Simulation summary

1. ZnIn2Se4 (P-42m, #111): mTASK effective mass of electrons 0.20 m_e
2. CsTl2NbTe4 (I-42m): PBEsol effective mass of electrons 0.82 m_e
3. K2CdSi (Cmcm, #63): MVS effective mass of electrons 0.56 m_e
4. Ca3YNP2 (Immm), -0.75% uniaxial strain along [001]: r2SCAN effective mass of electrons 0.29 m_e